First-principles data

r2SCAN with spin–orbit coupling predicts that holes in ScAlF6 (Fm-3m) has a (PF/τ)_max (300 K) of 37 ×10¹⁰ W/(m K² s), a (PF/τ)_max (600 K) of 53 ×10¹⁰ W/(m K² s) and a (PF/τ)_max (900 K) of 58 ×10¹⁰ W/(m K² s).